PBEsol (partly with r²SCAN force constants) + T-matrix and Boltzmann transport predicts that Pb on Zn's site in wurtzite ZnO [P63mc] (neutral, averaged over directions) (remark: the same calculation in r2SCAN missed its lab check) has a phonon thermal conductivity at 300 K and a defect density of 1 × 10¹⁷ cm⁻³ of 46.2 W/(m·K), a 300 K lattice thermal conductivity at a defect density of 1E18 cm-3 of 45.1 W/(m·K), a phonon contribution to the thermal conductivity at 300 K with 1 × 10¹⁹ defects per cm³ of 39.1 W/(m·K), a lattice thermal conductivity κL (300 K, 1e20 defects/cm³) of 24.5 W/(m·K) and a κL at 300 K with 1 × 10²¹ defects/cm³ of 8.85 W/(m·K).

HSE06 (partly with r²SCAN force constants) + T-matrix and Boltzmann transport gives a Re-for-Ga substitution in wurtzite GaN (charge +2, 2 unpaired electrons, no free-carrier scattering, 1e20 defects/cm³) (remark: the same calculation in r2SCAN missed its lab check on dopants that give free carriers; the defect's scattering is probably a little low; leaves out scattering by the defect's spin or reorientation; from a small supercell, whose images affect the defect strongly) a κL (⊥ c, 300 K) of 93.4 W/(m·K) and a lattice contribution to the thermal conductivity in the c direction at 300 K of 86.0 W/(m·K).

HSE06 (partly with r²SCAN force constants) + T-matrix and Boltzmann transport predicts that a Ru-for-Si substitution in 4H-SiC (4H polytype, hexagonal (h) Si site, charge +1, 1 unpaired electron, no free-carrier scattering, 1e20 defects/cm³, averaged over directions) (remark: the same calculation in r2SCAN missed its lab check on dopants that give free carriers; leaves out scattering by the defect's spin or reorientation; rough, as its electronic state depends on the k-points; the force constants are rough) has a LTC at 300 K with the defect modelled solely by its mass difference ΔM of 194 W/(m·K).